Simulation summary

Sc6AlSnC2 [Fm-3m] by HSE06 -> N(E) within ~0.4 eV of E_F 0.270 states/eV per atom
ZrTa3Si2 [Fmm2] by PBEsol (remark: doubtful) -> ħω_p (directional average) 3.972 eV